First-principles data

gas-phase reaction PF4 → PF3 + F
functional: PBE0-D3(BJ)
P-F distance to the leaving ligand in the reactant: 1.603 Å
total Wiberg-Mayer bond order to the leaving ligand: 0.70
relaxed force constant of the bond that breaks: 404 N/m
Bader charge on the leaving ligand in the reactant: -0.78 e
electronic dissociation energy to unrelaxed fragments: 256 kJ/mol

gas-phase dissociation Ga(Me-amd) → Ga + Me-amd, Me-amd: N,N'-dimethylacetamidinato
functional: r2SCAN-D4//ωB97X-D3(BJ)
remark: not checked against measurements
bond dissociation energy at 0 K: 3.53 eV

CH₂-bridged OSG (SiCOH) with CH₂ at 25% of the bridging sites (modeled as Si₃₂C₁₆O₄₈H₃₂), one Cl2 molecule, lowest-energy interstitial site of one cell, centre 2.85 Å from the nearest pristine host atom, shortest contact with the host Cl···H 2.42 Å
functional: rev-vdW-DF2 on r2SCAN+rVV10 geometries
remark: not checked against measurements; the glass is a bond-switching model; for the intact gas, which may also react with the glass
solution energy (from the free gas, negative if bound): -0.56 eV

silanol-terminated α-quartz SiO₂(0001) slab (geminal SiOH: 9.7 nm⁻²), C atom (in C12H33N4Zr; bonded to 3 H and N; one of 4 alike) of reacted Zr(NEtMe)4 (turned into C12H33N4Zr (with H from the slab, on O)), coverage 0.70 × 10¹⁴ cm⁻²
functional: HSE06 ΔSCF on r2SCAN+rVV10 geometries
remark: not checked against measurements; other products may be lower
core-level C 1s binding-energy shift (relative to C bonded to 3 H and N in gaseous Zr(NEtMe)4): -0.05 eV

gas-phase dissociative ionization e⁻ + Al(tBu) → Al + tBu⁺ + 2 e⁻
functional: PBE0-D3(BJ)//ωB97X-D3(BJ)
remark: not checked against measurements
thermochemical threshold energy at 0 K: 9.04 eV

aqueous conversion of [In(C2HO4)(H2O)6]²⁺ (pentagonal bipyramidal, singlet, ligand bound by 1 carboxyl O, protonated at carboxyl O) to [In(C2HO4)(H2O)5]²⁺ (octahedral, singlet, ligand bound by 1 carboxyl O, protonated at carboxyl O), balanced by liquid water; ligand, in any protonation state: oxalate
functional: PBE0-D3(BJ)/SMD//B3LYP-D4 with no outer waters
remark: not checked against measurements
standard Gibbs energy change at 25 °C: -24.0 kJ/mol

*Al(CH₃)₃Cl → *Al(CH₃)₃ + *Cl on the Al/Ir-terminated IrAl(110) facet
functional: harmonic transition-state theory on r2SCAN+rVV10//rev-vdW-DF2
remark: the same calculation in rev-vdW-DF2 missed its lab check on barriers; a bond is so stretched that an adsorbate may be little more than its pieces; further bonds break past the saddle
log10 of the backward rate constant in s⁻¹ (300 °C, per site at unit coverages): 6.1

monoclinic HZO (Pc, #7), complex of C substituting for O and H at an interstitial site (C_{O}–Hᵢ), polar orthorhombic phase, Hf and Zr in alternate (001) planes, charge 0, spin 1/2, on the O site with 2 Hf and 1 Zr at a mean 2.11 Å, about C1 symmetry, nucleus: O with 2 Hf at 2.04 to 2.19 Å and 1 Zr at 2.14 Å, 2.63 Å from the atom with the most spin
functional: DFT-HSE06
remark: this charge is never the stable one
principal ¹⁷O hyperfine value (smallest in size): -12.2 MHz
principal ¹⁷O hyperfine value (middle in size): -12.5 MHz
principal ¹⁷O hyperfine value (largest in size): -38.1 MHz
core-polarization part of the isotropic ¹⁷O hyperfine coupling: 7.01 MHz

gas-phase reaction SF₃⁻ → SF₂⁻ + F
functional: ωB97M-V//ωB97X-D3(BJ)
remark: not checked against measurements
dissociation energy at 0 K: 3.97 eV

OSG (SiCOH) with one methyl group per Si atom (modeled as Si₂₂C₂₂O₃₃H₆₆), reaction Si-CH3 + HF → Si-F + CH4 of one molecule with one Si-CH3 bond, site selected for a low-lying product state, Si–C distance 1.85 Å, first shell of 3 O and 1 C for the attacked Si, 3 H and 1 Si for the leaving C, Si–C–neighbor angles 110°, 110°, 113°
functional: r2SCAN+rVV10
remark: not checked against measurements; the glass is a bond-switching model
energy of the molecule beside the bond before it reacts (relative to the free gas and the empty glass): -0.37 eV

reaction Al(N(CH3)2)2(EtCp)* → Al(N(CH3)2)2* + (EtCp)* on Al-terminated RuAl(100)
functional: optB88-vdW//rev-vdW-DF2
remark: the same calculation in rev-vdW-DF2 missed its lab check
activation barrier from the adsorbed reactant: 0.55 eV
energy of the transition state relative to the gas-phase reactant: -2.82 eV

one Mn atom on free-standing pristine monolayer 1H-NbS2
functional: RPBE on rev-vdW-DF2 geometries
remark: the same calculation in r2SCAN+rVV10 missed its lab check
binding energy (at its deepest site, against the free atom, positive if bound): 3.39 eV
energy relative to the free atom (at the transition state for passing through): -0.14 eV

orthorhombic rhodium silicide (Pnma, #62), O at an interstitial site (Oᵢ)
functional: DFT-r2SCAN
remark: not checked against measurements
formation energy relative to that of O's most stable site (extreme Rh-rich limit, where a native defect costs no energy): 1.20 eV
formation energy relative to that of O's most stable site (extreme Si-rich limit, where a native defect costs no energy): 2.26 eV
formation energy relative to that of O's most stable site (chemical potentials midway between their two extremes): 0.71 eV

the gas-phase dissociative ionization e⁻ + SnMe3(NEt2) → SnMe2(NEt2) + CH3⁺ + 2 e⁻
functional: r2SCAN-D4//ωB97X-D3(BJ)
remark: not checked against measurements
thermochemical threshold energy at 0 K: 12.63 eV

substitutional Al on the Ti site 4.2 Å below the Si-terminated C49-TiSi₂(021) surface, axes a < c < b
functional: BEEF-vdW on rescaled rev-vdW-DF2 geometries
remark: the same calculation in rev-vdW-DF2 missed its lab check on pure metals; the real surface would probably be partly covered by its own adatoms; reference state: metastable, as a structure with a displaced host atom lies lower
segregation energy (from the like site 4.5 Å deep, negative if this site is favored): 0.04 eV

4H-SiC (P63mc), Ni on Si's site, 4H polytype, charge 0, spin 1, on the hexagonal site of Si, about Cs symmetry, nucleus: C with 3 Si at 1.86 Å and 1 Ni at 1.97 Å, 1.97 Å from the atom with the most spin
functional: DFT-HSE06
principal ¹³C hyperfine value (smallest in size): 20.6 MHz
principal ¹³C hyperfine value (middle in size): 24.3 MHz
principal ¹³C hyperfine value (largest in size): 53.3 MHz
core-polarization part of the isotropic ¹³C hyperfine coupling: -11.1 MHz